DFT results

| Compound | Symmetry | System | Functional | Remark | Result |
|---|---|---|---|---|---|
| rhombohedral Sc2Ta2C3 (0001) | No. 166 | slab: large | RPBE | - | adsorption energy of H by RPBE -1.08 eV; adsorption energy of N by RPBE -1.55 eV; adsorption energy of H less that of N by RPBE 0.468 eV |
| Zr6AlN | R-3 | (3-2-12) surface | RPBE | - | adsorption energy of H by RPBE -0.841 eV |
| hexagonal Pd3InGa2 (0001) | No. 191 | - | RPBE | - | adsorption energy of H by RPBE -0.081 eV; adsorption energy of CO by RPBE -0.25 eV; adsorption energy of H less that of CO by RPBE 0.17 eV |
| orthorhombic Hf3TaN2 (101) | No. 63 | - | RPBE | - | adsorption energy of H by RPBE -1.034 eV |
| orthorhombic SrCaGe (001) | No. 62 | - | RPBE | - | adsorption energy of H by RPBE -0.10 eV |
| tetragonal TiTaCu2 (001) | No. 129 | slab: large | RPBE | - | adsorption energy of H by RPBE 0.10 eV; adsorption energy of OH by RPBE -0.034 eV; adsorption energy of H less that of OH by RPBE 0.14 eV |
| orthorhombic MgTi4N5 (010) | No. 71 | - | RPBE | - | adsorption energy of H by RPBE 0.31 eV |
| monoclinic Tl4GeS4 (010) | No. 9 | - | RPBE | relaxed again to a b axis 19% longer than its try's | adsorption energy of H by RPBE 1.19 eV |
| MnCo3Al4 | I4/mmm | (110) surface, slab: large | RPBE | relaxed again into space group Im-3m | adsorption energy of H by RPBE -0.42 eV; adsorption energy of S by RPBE -1.66 eV; adsorption energy of H less that of S by RPBE 1.24 eV |
| tetragonal TaPd (001) | No. 129 | - | RPBE | - | adsorption energy of H by RPBE -0.11 eV |
| tetragonal Ni4Pt5 (301) | No. 139 | - | RPBE | - | adsorption energy of H by RPBE -0.46 eV; adsorption energy of OH by RPBE -0.11 eV; adsorption energy of H less that of OH by RPBE -0.35 eV |
| cubic Co2FeAl (110) | No. 225 | - | RPBE | - | adsorption energy of H by RPBE -0.66 eV; adsorption energy of S by RPBE -2.21 eV; adsorption energy of H less that of S by RPBE 1.55 eV |
| tetragonal Fe8Co (110) | No. 139 | - | RPBE | - | adsorption energy of H by RPBE -0.58 eV; adsorption energy of OH by RPBE -0.63 eV; adsorption energy of H less that of OH by RPBE 0.04 eV |
| trigonal YHf2N3 (10-12) | No. 164 | - | RPBE | - | adsorption energy of H by RPBE -0.419 eV |
| Cr5Ga | Cmmm | (010) surface | RPBE | - | adsorption energy of H by RPBE -0.26 eV; adsorption energy of CH3 by RPBE 0.10 eV; adsorption energy of H less that of CH3 by RPBE -0.36 eV |
| Dy3Ni3Cu | Cmcm | (021) surface | RPBE | - | adsorption energy of H by RPBE -0.56 eV; adsorption energy of S by RPBE -2.727 eV; adsorption energy of H less that of S by RPBE 2.17 eV |